| Compound | Space group | Functional | Result | measured |
|---|---|---|---|---|
| CuAl5S8 | F-43m | r²SCAN+rVV10 | density 3.09 g/cm³; energy above the lowest-energy combination of other phases -18 meV per atom; atomization energy per atom 4.58 eV atom⁻¹ | Cu0.5Al2.5S4 (alloy, spinel, Fd-3m): density = 3.06 g/cm³ (X-ray density) |
| SnIn2Ni2 | No. 164 | r2SCAN | density 8.77 g/cm³; energy above the lowest-energy combination of other phases 46 meV per atom; atomization energy per atom 3.62 eV atom⁻¹; Fermi-level density of states 0.27 per eV per atom | - |
| Be3CdHg2Te6 | No. 43 | r²SCAN+rVV10 | density 6.52 g/cm³; atomization energy per atom 2.81 eV atom⁻¹ | - |
| NbTeSeI2 | No. 2 | r²SCAN+D4 | density 5.73 g/cm³ | - |